With RPBE, we obtain for the B interstitial in titanium disilicide (Fddd) (a < b < c) (remark: not checked against measurements) a relative formation energy of B (most stable site = 0) under extreme Ti-rich conditions, at which a native defect forms at no energy cost of 0.00 eV, a relative formation energy of B (most stable site = 0) under extreme Si-rich conditions, at which a native defect forms at no energy cost of 0.00 eV and a formation energy above that of the most favorable B site, for chemical potentials at the middle of their allowed range of 0.00 eV.